DFT results

Na2ZnSe2 [Ibam] by r2SCAN+rVV10 => E_f -1.1 eV/atom
Ba3Y2Zr2Si16N28 [Cm] by r2SCAN => average volume per atom 12 Å³ per atom
(21-30)-oriented 2H-AgAlO2 surface by r2SCAN => E_surf 1.3 J/m²
Zr2(CN2)N2 [P-3m1] by HSE06 => magnetic moment 0.0 Bohr magnetons per atom
Cu2HfS3 [P31c] by r2SCAN => E_f -1.0 eV/atom
Ca15Sn16OsO48 [R3] by B3LYP => E_f -2.3 eV/atom
CsLiBa2TiNb2O10 [P4/nmm] by r2SCAN => magnetic moment 0.0 Bohr magnetons per atom
(100)-oriented Na8Ta9N18 surface [C2/m] by r2SCAN => E_surf 0.9 J/m²
VW8 [I4/mmm] by r2SCAN => modulus of elasticity in shear 149 GPa, Young's modulus E 385 GPa
(0001)-oriented Ni4GeTe7 surface [P3m1], NSP calculation by r2SCAN => E_surf 0.1 J/m²
Ta2O5 [C2/m] by r2SCAN+rVV10 => surface energy weighted by Wulff facet area fractions 0.68 J/m², fraction of the Wulff shape covered by the predominant {hkl} family 39 %, flatness of the equilibrium crystal habit 1.14, elongation of the Wulff shape 1.05, Wulff crystal sphericity 0.88, formation energy of a 5 nm nanoparticle -2.918 eV/atom
Ba2La8Al2O2N3 [P4/mmm] by r2SCAN => bulk modulus K 70 GPa
KLaSiO4 [P2_1/c] by r2SCAN => magnetic moment 0.0 Bohr magnetons per atom
KNiZnGa4 [P4/mmm] by r2SCAN => bulk modulus K 45 GPa
Al2Ge5O13 [P-1] by r2SCAN+rVV10 => modulus of elasticity in shear 146 GPa, Young's modulus E 367 GPa
Cs2Rb2PdTe2Cl2 [Pbam] by rev-vdW-DF2 => density ρ 4.63 g/cm3